Simulation summary

formula  space group  system  theory  vacuum work function [eV]
Nb  -  (110) film, about 9 Å thick, with Ta for the outermost Nb  DFT (PBE)  4.74
Ti2NbN3  I4/mmm  (110) surface, 6.4 Å film  DFT-LDA  3.09
CaSi  -  (001) slab, t ≈ 10 Å, outermost Ca atoms replaced with Ba  DFT (PBEsol)  2.19
Ta2NbGe6  C222, orthorhombic  (001) slab, 13.6 Å slab  r2SCAN+SOC  4.46